Crystal & Symmetry & Case & Functional & Remark & Result & experiment \\
\hline
D023 titanium trialuminide & - & - & DFT-PBEsol & - & mean density of states in a window of roughly ±0.2 eV centred on E$_{F}$ 0.353 states/eV per atom & - \\
magnesium titanium oxide Mg$_{2}$Ti$_{3}$O$_{8}$ & #186 & constrained to the Mg$_{2}$Zr$_{3}$O$_{8}$ lattice & r²SCAN+rVV10 & - & electron band mass 3.19 m_e & - \\
lithium cobalt tantalum oxide Li$_{2}$Co$_{3}$TaO$_{8}$ & #166 & uniaxially strained by +2% along [0001] & DFT-PBEsol & - & mean transverse strain ε$_{trans}$ -0.483 % & - \\
manganese cobalt antimonide MnCoSb$_{4}$ & #10 & - & DFT-PBEsol & - & mean density of states in a window of roughly ±0.2 eV centred on E$_{F}$ 0.488 states/eV per atom; spin polarisation in the vicinity of the Fermi level -36.15 %; highest spin magnetic moment among all atomic sites 2.079 Bohr magnetons & - \\
willemite-II Si3N4 & I-43d & -1.5% uniaxial strain along [111] & GFN1-xTB (tight binding) & - & strain energy E$_{s}$ 2.418 meV per atom; uniaxial stress (tension positive) -4.984 GPa & - \\
NaCl-type holmium arsenide & - & under biaxial strain of +3% in the (110) plane & DFT-PBEsol & not the ground state; doubtful: the cells may be in different spin or electronic states, so their differences needn't come from the stated change & net magnetic moment μ 1.9 Bohr magnetons per atom & - \\
Ga1 P2 Sb1 & #115 & under 1.5 GPa & DFT-r2SCAN & - & electronic density of states at the Fermi level N(E$_{F}$) 0.441 states/eV per atom; average v$_{F}$ 5.744 10⁵ m/s & - \\
Fe$_{3}$CoMn$_{3}$ intermetallic & #8 & - & DFT-PBEsol & doubtful & volume 10 Å3/atom & - \\
rock-salt InN & Fm-3m & -0.75% uniaxial strain along [001] & DFT-r2SCAN & - & lowest q = 0 optical phonon frequency ν$_{opt}$ (minus sign if imaginary) 273.2 cm-1 & - \\
barium strontium titanium oxide Ba$_{2}$SrTi$_{3}$O$_{9}$ & #65 & - & LAK & - & calculated direct band gap 2.544 eV & - \\
Cd1 Ge2 Mg1 O6 & #31 & - & DFT-PBE & doubtful: it includes the strain energy of another functional's geometry & formation energy per atom -1.6 eV/atom & - \\
rhombohedral lanthanum ferrite & - & under 6 GPa & WC & - & net magnetic moment μ 0.0 Bohr magnetons per atom & LaFeO3 (orthorhombic perovskite, Pnma) at ambient pressure: saturation moment per atom = 0.0088 μB (single crystal, in a saturating field, weak ferromagnetic moment of canted antiferromagnet, bulk) \\